Simulation summary

Formula	Symmetry	Case	Method	Remark	Surface energy [J/m²]
TlFeS₂ (100)	C2/m	slab thickness = 15.1 Å	r2SCAN+rVV10	not the ground state; doubtful	0.40